Calculated properties

compound  case  theory  remark  result
bare θ-TaN(0001), ending in Ta  surface Ta atom (bonded to H and 3 N; level with the adsorbate-free surface's top heavy atom) beside reacted MeOH (split into CH3O (on Ta) and H (on Ta)), areal coverage of 1.12 per square nanometer  r²SCAN ΔSCF on r²SCAN+rVV10 geometries  its lab check passed, but had no case like this; the surface is metastable, as it has a lower form; other products may be lower  tantalum 4f7/2 core-electron binding energy shift (ΔCEBE) from the same level in the substrate -0.96 eV; initial-state component of the Ta 4f7/2 binding energy shift with respect to the substrate line -0.51 eV; final-state relaxation term in BE(Ta 4f7/2) − BE(substrate Ta 4f7/2) -0.45 eV
a-Ta₂O₅ with OH coverage of 4.7 nm⁻²  Ta atom (in C8H24N4Ta; bonded to 4 N, and to 2 O of the surface) of the adsorbed product of the step O-H* + Ta(NMe2)5 → O-Ta(NMe2)4* + HNMe2, areal coverage of 0.79 per square nanometer  r²SCAN ΔSCF on r²SCAN+rVV10 geometries  not checked against measurements; one small patch, and a learned potential made the glass; the surface is metastable, as it has a lower form; the product may have lower forms; less sure for a transition metal in a compound  Ta 4f7/2 core-level shift vs. Ta bonded to 5 N in gas-phase pentakis(dimethylamido)tantalum -0.01 eV; initial-state part of the Ta 4f7/2 shift (relative to Ta bonded to 5 N in gaseous Ta(NMe2)5) 0.89 eV; final-state (screening) part of the Ta 4f7/2 shift (relative to Ta bonded to 5 N in gaseous Ta(NMe2)5) -0.90 eV
bare GaAs(110)  Ta atom (bonded to 5 Cl, and to As of the surface) of intact adsorbed TaCl5, coverage 0.74 per nm²  PBEsol ΔSCF on r²SCAN+rVV10 geometries  not checked against measurements; less sure, as electrons probably drifted into a level that the hole pulls down; less sure for a transition metal in a compound  XPS chemical shift of Ta 4f7/2 vs. Ta bonded to 5 Cl in TaCl₅(g) -2.75 eV
clean NiSi(010) slab (Miller indices referred to the Pnma cell with b shortest)  Ta atom (bonded to 5 N) of intact adsorbed Ta(NMe2)5, areal coverage of 0.44 per square nanometer  RPBE ΔSCF on r²SCAN+rVV10 geometries  not checked against measurements; the thin slab distorts; the surface is metastable, as it has a lower form; at best metastable, as a reacted form is lower; less sure for a transition metal in a compound  core-level Ta 4f7/2 binding-energy shift (relative to Ta bonded to 5 N in gaseous Ta(NMe2)5, after adding the adsorbate-free surface's work function) 0.39 eV
α-cristobalite SiO₂(101) surface with 4.9 single silanol groups per nm²  Ta atom (in C8H23N4Ta; bonded to 4 N, and to O of the surface) of the adsorbed product of the step O-Ta(NMe2)4* + H → O-Ta(NMe2)3(NMeCH2)* + H2 (earlier: Ta(NMe2)5 binds at O-H and loses NMe2 as HNMe2), areal coverage of 0.61 per square nanometer  HSE06 ΔSCF on r²SCAN+rVV10 geometries  not checked against measurements; the product may have lower forms; less sure for a transition metal in a compound  Ta 4f7/2 core-level shift vs. Ta bonded to 5 N in gas-phase pentakis(dimethylamido)tantalum 0.24 eV
clean anatase-TiO₂(101) slab  Ta atom (in C8H24N4Ta; bonded to 4 N, and to 3 O of the surface) of the adsorbed product of the step Ta(NMe2)5 → Ta(NMe2)4* + NMe2*, areal coverage of 0.86 per square nanometer  PBEsol ΔSCF on r²SCAN+rVV10 geometries  not checked against measurements; the product may have lower forms; less sure for a transition metal in a compound  Ta 4f7/2 core-level shift vs. Ta bonded to 5 N in gas-phase pentakis(dimethylamido)tantalum 2.11 eV